Computed values

rSCAN gives Ni3PdSi4 [Pm, monoclinic] (remark: doubtful: it includes the strain energy of another functional's geometry) a ΔH_f of -0.4 eV/atom. SevenNet-0 (machine-learned potential) gives SnO2 (tin dioxide) [P3_221, trigonal] a ΔH_f of -1.4 eV/atom. When SnO2 (rutile, P42/mnm) is measured, the formation enthalpy is -138.8 kcal/mol.